Simulation summary

- Hf5Ga2In2O16 [#12], (100) surface: DFT (r2SCAN) specific surface energy 0.97 J m⁻²
- triclinic TaBiO4, (001) surface: DFT (r2SCAN) specific surface energy 0.74 J m⁻²
- ordered Ga0.5Al0.5F3 [#155], (11-20) surface: DFT (r2SCAN) specific surface energy 0.98 J m⁻²
- Hg2Se [#63], (201) surface: r²SCAN+D4 (remark: perhaps lowered by a distortion) specific surface energy 0.30 J m⁻²
- FeBiO3 [#33], (011) surface: r²SCAN+U specific surface energy 0.90 J m⁻²
- Sn3Ir2 [#164], (10-10) surface: DFT (r2SCAN) specific surface energy 0.66 J m⁻²
- Cs4Tl2Ti2O7 [P21/c], (110) surface: DFT (r2SCAN) specific surface energy 0.27 J m⁻²
- Co3Mn [#225], (110) surface: DFT (r2SCAN) specific surface energy 2.28 J m⁻²
- Ga2Al3BiSb3As [P1], (10-3) surface: DFT (r2SCAN) specific surface energy 0.60 J m⁻²
- CdAgPd2 [#139], (110) surface: DFT (r2SCAN) specific surface energy 1.37 J m⁻²
- TaCrN2 [#194], (10-14) surface: DFT (PBEsol) specific surface energy 2.70 J m⁻²
- Na4LiC2N7 [#139], (213) surface: DFT (r2SCAN) specific surface energy 0.58 J m⁻²
- K2CsAs [#225], (210) surface: r²SCAN+rVV10 (remark: perhaps lowered by a distortion) specific surface energy 0.39 J m⁻²
- Ni2BiO4 [#227], (210) surface: DFT (r2SCAN) specific surface energy 0.76 J m⁻²
- AlBe4AsSe4 [#36], (100) surface: DFT (r2SCAN) specific surface energy 0.42 J m⁻²
- AlSbB2O6 [#15], (11-1) surface: r²SCAN+rVV10 specific surface energy 0.44 J m⁻²